hydroxylated α-cristobalite SiO2(101) (single silanols, 4.9 OH/nm²), surface O atom (bonded to H and Si, and to Mn of the adsorbate; level with the adsorbate-free surface's top heavy atom) beside the adsorbed product of the step O-Mn(EtCp)* + H2S → O-Mn(SH)* + EtCpH (earlier: Mn(EtCp)2 binds at O-H and loses EtCp as EtCpH), surface coverage 0.61 nm⁻²
functional: r²SCAN+rVV10
remark: the product may have lower forms
internuclear distance of the oxygen-hydrogen bond: 0.97 Å
internuclear distance of the oxygen-silicon bond: 1.64 Å
O(surface)-Mn(adsorbate) bond distance: 2.39 Å